Calculations on a cluster of 5 Cu atoms on the 2×1-reconstructed Si(100) surface with one H adsorbed on each dimer atom (putative global minimum, unreacted with the surface) with PBEsol (remark: the same calculation in r2SCAN+rVV10 missed its lab check; rests on an intact structure that is metastable against reacting with the surface) yield an energy per atom above the bulk-metal reference of 1.13 eV, a cohesive energy per atom of the adsorbed cluster, including its bonding to the surface, vs. free atoms (positive = bound) of 2.95 eV and a splitting energy into 3-atom + 2-atom adsorbed clusters of 0.92 eV.
With r2SCAN+rVV10, we obtain for Ru_6 cluster on the clean Ti-terminated TiN(111) surface (putative global minimum, unreacted with the surface) (remark: this method missed its lab check; a much lower form may have been missed; a larger cell may hold a lower, longer shape; the slab's magnetism may be an artefact) an energy per atom above the bulk-metal reference of 0.25 eV, a cohesive energy per atom of the adsorbed cluster, including its bonding to the surface, vs. free atoms (positive = bound) of 6.42 eV, a splitting energy into 4-atom + 2-atom adsorbed clusters of 0.24 eV and a splitting energy into 3-atom + 3-atom adsorbed clusters of 0.17 eV.